compound	system	method	remark	ΔG⦵ at 25 °C [kJ mol⁻¹]
aqueous conversion of [Hf(C6H4O2)2(OH)(H2O)2]⁻ (pentagonal bipyramidal, singlet, ligand bound by 4 phenolic O) to [Hf(C6H4O2)2(OH)(H2O)]⁻ (octahedral, singlet, ligand bound by 4 phenolic O)	balanced by liquid water; ligand, in any protonation state: catecholate	r2SCAN-D4/SMD//B3LYP-D4 with no outer waters	not checked against measurements	1.0
aqueous conversion of [Cu(C8H4O4)(H2O)5] (octahedral, doublet, ligand bound by 1 carboxyl O) to [Cu(C8H4O4)(H2O)3] (square pyramidal, doublet, ligand bound by 2 carboxyl O)	balanced by liquid water; ligand, in any protonation state: phthalate	r2SCAN-D4/SMD//B3LYP-D4 with no outer waters	not checked against measurements	-11.7
aqueous conversion of [V(C2H5O7P2)(OH)(H2O)3]⁻ (octahedral, triplet, ligand bound by 2 phosphoryl O, protonated at alcohol O and phosphoryl O) to [V(C2H6O7P2)(OH)2(H2O)2]⁻ (octahedral, triplet, ligand bound by 2 phosphoryl O, protonated at alcohol O and phosphoryl O ×2)	balanced by liquid water; ligand, in any protonation state: 1-hydroxyethane-1,1-diphosphonate	r2SCAN-D4/SMD//B3LYP-D4 with no outer waters	not checked against measurements	1.5
aqueous conversion of [Hf(HPO4)2(OH)(H2O)2]⁻ (pentagonal bipyramidal, singlet, ligand bound by 4 phosphoryl O, protonated at phosphoryl O ×2) to [Hf(HPO4)(H2PO4)(OH)2(H2O)3]⁻ (pentagonal bipyramidal, singlet, ligand bound by 2 phosphoryl O, protonated at phosphoryl O ×3)	balanced by liquid water; ligand, in any protonation state: phosphate	ωB97M-V/SMD//B3LYP-D4 with no outer waters	not checked against measurements	18.4
aqueous conversion of [Y(C2H4O7P2)(H2O)4]⁻ (capped trigonal prismatic, singlet, ligand bound by 3 phosphoryl O, protonated at alcohol O) to [Y(C2H5O7P2)(OH)(H2O)6]⁻ (dodecahedral, singlet, ligand bound by 1 phosphoryl O, protonated at alcohol O and phosphoryl O)	balanced by liquid water; ligand, in any protonation state: 1-hydroxyethane-1,1-diphosphonate	PBE0-D3(BJ)/SMD//B3LYP-D4 with no outer waters	not checked against measurements	40.7
aqueous conversion of [Mn(C4H4O6)(H2O)4]⁺ (octahedral, quintet, ligand bound by 1 alcohol O and 1 carboxyl O, protonated at alcohol O and carboxyl O) to [Mn(C4H5O6)(OH)(H2O)4]⁺ (octahedral, quintet, ligand bound by 1 carboxyl O, protonated at alcohol O ×2 and carboxyl O)	balanced by liquid water; ligand, in any protonation state: L-tartrate	LC-ωPBE-D3(BJ)/SMD//B3LYP-D4 with no outer waters	not checked against measurements	32.4
aqueous conversion of [VO(C6H5O2)2(H2O)2]⁺ (distorted octahedral, singlet, ligand bound by 2 phenolic O and 1 phenolic OH, protonated at coordinated phenolic O and phenolic O) to [VO(C6H5O2)(C6H6O2)(OH)(H2O)2]⁺ (octahedral, singlet, ligand bound by 1 phenolic O and 1 phenolic OH, protonated at coordinated phenolic O and phenolic O ×2)	balanced by liquid water; ligand, in any protonation state: catecholate	r2SCAN-D4/SMD//B3LYP-D4 with no outer waters	not checked against measurements	37.3
aqueous conversion of [Ru(C2H3O2)(OH)3(H2O)2] (octahedral, triplet, ligand bound by 1 carboxyl O) to [Ru(C2H3O2)(OH)3(H2O)] (trigonal bipyramidal, singlet, ligand bound by 1 carboxyl O)	balanced by liquid water; ligand, in any protonation state: acetate	LC-ωPBE-D3(BJ)/SMD//B3LYP-D4 with no outer waters	not checked against measurements	-3.6
the aqueous conversion of [Sn(C6H5O2)(H2O)2]⁺ (seesaw, singlet, ligand bound by 1 phenolic O and 1 phenolic OH, protonated at coordinated phenolic O) to [Sn(C6H5O2)(H2O)3]⁺ (seesaw, singlet, ligand bound by 1 phenolic O, protonated at phenolic O)	balanced by liquid water; ligand, in any protonation state: catecholate	ωB97M-V/SMD//B3LYP-D4 with 12 explicit outer waters and a learned potential's vibrations	not checked against measurements; unsure by about 10 kJ/mol	18.0
aqueous conversion of [Cu(HO2)(H2O2)(O2)(H2O)] (square planar, triplet, ligand bound by 2 O and 1 OH, protonated at O ×2 and coordinated O) to [Cu(HO2)(H2O2)(O2)(H2O)] (square pyramidal, singlet, ligand bound by 3 O and 1 OH, protonated at O ×2 and coordinated O)	ligand, in any protonation state: peroxide	PBE0-D3(BJ)/SMD//B3LYP-D4 with no outer waters	not checked against measurements; a ligand is largely a radical, so the oxidation state is only formal	44.6
aqueous conversion of [Mn(C6H5O7)(OH)(H2O)4]²⁻ (distorted octahedral, sextet, ligand bound by 1 carboxyl O, protonated at alcohol O) to [Mn(C6H5O7)(OH)(H2O)]²⁻ (trigonal bipyramidal, sextet, ligand bound by 1 alcohol OH and 2 carboxyl O, protonated at coordinated alcohol O)	balanced by liquid water; ligand, in any protonation state: citrate	ωB97M-V/SMD//B3LYP-D4 with no outer waters	not checked against measurements	-40.5
aqueous conversion of [Pd(C2H7NO)2]²⁺ (square planar, singlet, ligand bound by 2 alcohol OH and 2 amine N, protonated at coordinated alcohol O ×2) to [Pd(C2H7NO)2(H2O)2]²⁺ (square planar, singlet, ligand bound by 2 amine N, protonated at alcohol O ×2)	balanced by liquid water; ligand, in any protonation state: ethanolamine	r2SCAN-D4/SMD//B3LYP-D4 with no outer waters	not checked against measurements	13.0